DFT results

Q: What does HSE06 on r2SCAN geometries give for an In atom (neighbours O at 2.09, 2.10, 2.17, 2.21, 2.32 and 2.40 Å; nearest metal Zn at 3.06 Å; 7.09 Å from the defect) at an O vacancy holding one H (charge 0; as H on metal; the missing O was bonded to 1 In, 2 Ga and 1 Zn; nearest metals Ga at 1.8 Å, In at 2.5 Å, Ga at 2.6 Å, Zn at 2.6 Å and Zn at 3.3 Å) in underdense amorphous InGaZnO4 of density 5.53 g/cm³ (remark: not checked against measurements; a learned potential made the glass; it may ionize in a larger cell; this method's Ga and In couplings were 30 to 70% too small in two measured radicals; the isotropic part lacks core polarization; this form is never the stable one in HSE06)?
A: The isotropic ¹¹⁵In hyperfine coupling is 43.5 MHz, the principal ¹¹⁵In hyperfine value (smallest in size) is 43.0 MHz, the principal ¹¹⁵In hyperfine value (middle in size) is 43.2 MHz and the principal ¹¹⁵In hyperfine value (largest in size) is 44.3 MHz.

Task: estimate the r²SCAN result for an In atom (neighbours O at 2.11, 2.19, 2.21, 2.25, 2.34 and 2.42 Å; nearest metal Ga at 3.03 Å; 4.7 Å from the defect) at an O vacancy (charge +1; the missing O was bonded to 2 In, 1 Ga and 1 Zn; nearest metals Ga at 1.8 Å, Zn at 2.0 Å, In at 2.5 Å, In at 3.0 Å and Ga at 3.5 Å) in a-In–Ga–Zn–O with cation ratio In:Ga:Zn = 5:1:3 (remark: not checked against measurements; a learned potential made the glass; this method's Ga and In couplings were 30 to 70% too small in two measured radicals; the isotropic part lacks core polarization; this form is never the stable one in HSE06).
Answer: isotropic ¹¹⁵In hyperfine coupling 39.5 MHz, principal ¹¹⁵In hyperfine value (smallest in size) 38.5 MHz, principal ¹¹⁵In hyperfine value (middle in size) 39.4 MHz and principal ¹¹⁵In hyperfine value (largest in size) 40.7 MHz